Simulation summary

formula & symmetry & case & method & relative change in volume ΔV/V$_0$ [%] \\
\hline
InGa4As5 & R3m & at 2 GPa & PBEsol & -2.853 \\